Computed values

MgCd2S2Te (space group P3m1), (11-20) surface, 4.2 Å film | hybrid DFT (HSE06) | E$_{vac}$ − E$_{VBM}$ 6.54 eV
In$_{5}$S$_{7}$ (space group C2/m, No. 12), Br replacing S (Br$_{\mathrm{S}}$) (site 3 of 4), substituted fraction x = 1/21 | DFT (r2SCAN) | electronic DOS in a window of about ±0.4 eV centered on the Fermi energy 0.178 states/eV per atom